First-principles data

| formula | space group | case | functional | remark | reciprocal of the direction-averaged inverse hole effective mass [m0] |
|---|---|---|---|---|---|
| delafossite CuO₂Rh | R-3m | - | PBEsol | - | 2.032 |
| tungsten trioxide | Cmcm | uniaxial strain ε = +2.4% along [001] | PBE | doubtful | 1.718 |
| sodium tetrathiostannate | P-42₁c | - | PBEsol+D3(BJ) | - | 1.024 |
| MoS₄Se₄W₃ | P3m1 | - | GLLB-SC | - | 0.786 |